Cr2TaNbC4 (space group R-3m), (11-20) surface, 6.1 Å film
functional: HSE
remark: doubtful: it includes the strain energy of another functional's geometry
E_surf: 3.4 J/m2

(100)-oriented tetragonal GaSb surface (space group I4̄m2), 10.9 Å thick film
functional: vdW-DF3-opt2
remark: doubtful: it includes the strain energy of another functional's geometry
E_surf: 0.4 J/m2

PdAu3In (space group Cmcm), (110) surface, 8.0 Å film
functional: r²SCAN
E_surf: 1.2 J/m2

(110)-oriented tetragonal TiPt₂Al surface (space group P4/mmm), 8.0 Å thick film
functional: PET-OMat-S (machine-learned potential)
E_surf: 1.7 J/m2

(010)-oriented orthorhombic Ga₃NAsSb surface (space group Imm2), 7.8 Å thick film
functional: r2SCAN+SOC
E_surf: 0.4 J/m2

FePd5Cu6 (space group Immm), (001) surface, 11.5 Å film
functional: MACE-MPA-0 (machine-learned potential)
E_surf: 1.3 J/m2

(100)-oriented tetragonal Ir₅Rh₄ surface (space group I4/mmm), 8.1 Å thick film
functional: r2SCAN+SOC
remark: doubtful: it includes the strain energy of another functional's geometry
E_surf: 2.8 J/m2

AgCu3Al3 (space group R3m), (11-20) surface, 4.1 Å film
functional: DFT-LDA
remark: doubtful: it includes the strain energy of another functional's geometry
E_surf: 1.4 J/m2

(001)-oriented orthorhombic Sc₃Se surface (space group Cmcm), 16.9 Å thick film
functional: r²SCAN
E_surf: 1.5 J/m2

(112̄0)-oriented Nb₂CuC MAX phase surface, 6.2 Å thick film
functional: PET-OMat-S (machine-learned potential)
E_surf: 2.1 J/m2

Pt4Sn (space group Imma), (001) surface, 7.3 Å film
functional: PET-MAD-S 1.6 (machine-learned potential)
E_surf: 1.7 J/m2

(110)-oriented tetragonal Nb₅Cu surface (space group P4/mmm), 9.3 Å thick film
functional: GGA-PBEsol
E_surf: 2.4 J/m2

Ag2Zn8Ga (space group C2/m), (100) surface, 13.4 Å film
functional: N12
remark: doubtful: it includes the strain energy of another functional's geometry
E_surf: 1.1 J/m2

(112̄0)-oriented hexagonal InSnSb surface (space group P6₃mc), 4.2 Å thick film
functional: HSE
remark: doubtful: it includes the strain energy of another functional's geometry
E_surf: 0.3 J/m2

(001)-oriented monoclinic Ti₄W surface (space group P2₁/m), 20.7 Å thick film
functional: HSE
remark: doubtful: it includes the strain energy of another functional's geometry
E_surf: 2.2 J/m2

(001)-oriented monoclinic Pd₈AuIn₂ surface (space group C2/m), 12.1 Å thick film
functional: PET-MAD-S 1.6 (machine-learned potential)
E_surf: 1.5 J/m2